Q: What does DD-PBE0 on HSE06 geometries give for a Cd–B defect pair (Cd_Ga–B_Ga) in wurtzite GaN (charge 0, spin 1/2, about C1 symmetry, nucleus: Ga with 4 N at 1.91 to 2.04 Å, 2.04 Å from the atom with the most spin)?
A: The nuclear quadrupole coupling constant (NQCC) of gallium-69 is 23.4 MHz and the Voronoi atomic spin population ρ is -0.005 electrons.

Q: What does r2SCAN on HSE06 geometries give for an O–In defect pair (O_i–In_Ga) in beta-Ga2O3 [#12] (charge -1, spin 1/2, on the Ga site with 6 O at a mean 2.00 Å, about C1 symmetry, nucleus: Ga with 6 O at 1.85 to 2.10 Å, 3.36 Å from the atom with the most spin) (remark: this charge is never the stable one)?
A: The nuclear quadrupole coupling constant (NQCC) of gallium-69 is -24.7 MHz and the Voronoi atomic spin population ρ is -0.002 electrons.

Task: estimate the PBEsol on HSE06 geometries result for a Zn–W defect pair (Zn_Ga–W_In) in InGaZnO4 [#10] (Ga and Zn ordered in rows, charge 0, spin 1, on the In site with 6 O at a mean 2.19 Å, about Cs symmetry, nucleus: Ga with 5 O at 1.86 to 2.16 Å, 3.6 Å from the atom with the most spin) (remark: sensitive to the k-mesh).
Answer: nuclear quadrupole coupling constant (NQCC) of gallium-69 13.7 MHz and Voronoi atomic spin population ρ 0.001 electrons